DFT results

| Formula | Space group | Theory | Remark | Bulk ballistic conductance per area at 300 K (along [001]) [×10¹⁵ S/m²] |
|---|---|---|---|---|
| Mo2N | #141 | PBEsol + non-self-consistent spin-orbit coupling on rescaled r2SCAN geometries | not checked against measurements | 0.878 |